| compound | space group | system | theory | remark | result |
|---|---|---|---|---|---|
| NaH2S2O4 | C2, No. 5 | selenium substitutional on sulfur (2-fold site), 1 in 8 | r2SCAN | doubtful: the cell isn't fully relaxed | energy of substitution 0.21 eV |
| AuTlS2 (100) | P4/mbm, No. 127 | 3.7 Å film | vdW-DF3-opt2 | - | electron affinity (EA) 4.93 eV |
| cubic perovskite KTaO3 | - | molybdenum substitutional on tantalum, 1 in 8 | r2SCAN | - | unit-cell parameter a 3.982 Å; average distance from the dopant site to its 6 nearest neighbors 1.965 Å; lattice volume change on a per-atom basis -0.605 % |
| Mg4La5Ag | P4/mmm, No. 123 | neutral native silver interstitial, 40-atom cell | r2SCAN | - | DOS near E_F (about ±0.4 eV) 0.949 states/eV per atom |
| Ti4Co7Ge6 | Im-3m, No. 229 | aluminum substitutional on germanium, 1 in 12 | r2SCAN+rVV10 | doubtful: it includes the strain energy of another functional's geometry | energy of substitution 0.03 eV |
| ZrTaC2 (010) | Pmmn, No. 59 | 4.6 Å film | MACE-MPA-0 (machine-learned potential) | - | surface energy per unit area 2.02 J/m^2 |
| La5Si3O | Fmmm | F substituting for O, 1 in 4 | HSE06 | - | energy of substitution 0.25 eV |
| ScTi5Co6 | Immm, No. 71 | - | r2SCAN | - | DOS near E_F (about ±0.4 eV) 0.536 states/eV per atom; near-E_F spin polarization 61.13 %; largest atomic spin magnetic moment 1.382 Bohr magnetons |
| Ca2AsH | Cmcm, No. 63 | neutral vacancy on the calcium sublattice (8-fold site), 32-atom cell | DD-r2SCANH | - | theoretical largest gap near E_F 2.004 eV; theoretical HOMO-LUMO energy gap ΔE_HL 0.000 eV |
| Mn3CrFe3Co4Si5 | R3m, No. 160 | - | PBEsol | doubtful | formation energy from the elements -0.46 eV per atom |
| Fe5Ge3 | Im-3m, No. 229 | - | PET-OMat-S (machine-learned potential) | - | bulk modulus B 190 GPa |
| YBiO4 (010) | C2/c, No. 15 | 11.0 Å film | vdW-DF3-opt2 | - | electron affinity (EA) 6.17 eV |